According to LDA, Ta2CB [P-3m1] (lattice fixed to that of Ta2CN) has an electronic density of states near the Fermi level (within about 0.2 eV) of 0.752 states/eV per atom.
At the PBEsol level, BaZrP2O8 [C2/m] (lattice fixed to that of BaGeP2O8) shows a computed minimum vertical band gap of 4.522 eV.